DFT results

When the reaction O-H* + O-ZnCl* → (O)2Zn* + HCl (later ligand exchange; following O-H* + ZnCl2 → O-ZnCl* + HCl; the grafted Zn is bonded to one O and one OH of the surface) on amorphous SiO2 surface with an OH density of 4.1 nm⁻² (in-plane supercell area 1.45 nm²) is calculated with rev-vdW-DF2//r2SCAN+rVV10 (remark: not checked against measurements; one patch of a glass that a learned potential made), the ΔE_r at the best site identified, products at infinite separation is 1.74 eV.
We ran RPBE//rev-vdW-DF2 on the reaction Co(CH3C(O)CHC(CH2)O)(acac)2* → Co(acac)2* + CH3C(O)CHC(CH2)O* on Co(0001) (acac: acetylacetonate) (remark: this method puts whole depositions too far uphill) and found that its reaction energy E_rxn, non-interacting separate adsorbates is 0.19 eV.
When the reaction CH3CH2CH2* → CH3CHCH2* + H* on Rh(100) is calculated with rev-vdW-DF2 (remark: not checked against measurements), the reaction energy E_rxn, non-interacting separate adsorbates is -0.49 eV.
We ran RPBE//rev-vdW-DF2 on the reaction Ir(C2H4)2(acac)* + O* → Ir(C2H4)2* + CH3C(O)2CHC(CH3)O* on Ir(100) (acac: acetylacetonate) (remark: this method puts whole depositions too far uphill; a bond is so stretched that an adsorbate may be little more than its pieces) and found that its reaction energy E_rxn, non-interacting separate adsorbates is -0.82 eV.